Calculations on a Ge atom (bonded to 3 Si at 2.39 to 2.47 Å; 2.1 Å from the defect's centre; 7.4 Å into the Si0.75Ge0.25 from the interface) at a Ge vacancy (charge -1; spin moment 1 μB; 6.3 Å into the Si0.75Ge0.25 from the interface) in a stack of film of SiO2 on (001) Si0.75Ge0.25 fully strained to Si with PBEsol ΔSCF on HSE06 geometries (remark: atoms' shifts narrowly missed their lab check; one small model of the interface; the alloy is an ordered stand-in) yield a Ge 2p core-level shift in the initial-state approximation, relative to the average for atoms inside the Si0.75Ge0.25 in the absence of the defect of -0.60 eV and a Ge 2p final-state shift vs. the average peak position in the interior of the pristine Si0.75Ge0.25 of -0.15 eV.